Computed values

| compound | space group | case | theory | result |
|---|---|---|---|---|
| BaPd₄Ag₈ | I4/mmm, no. 139 | - | r²SCAN, from the optical spectrum | plasma energy of the free electrons 4.76 eV |
| MgFeGe₂O₆ | C2/c, no. 15 | - | r²SCAN+U, with HSE06's ε∞ | static dielectric constant 8.3 |
| rock salt ScSe | - | spin-orbit: if heavy | DFT-r2SCAN | resistivity at 300 K of a square wire 8 nm wide in r2SCAN, with any correction for spin-orbit coupling 62.6 μΩ cm |
| ZrWO₄ | P2/c, no. 13 | - | r²SCAN+U | shear modulus 70 GPa; Young's modulus 191 GPa |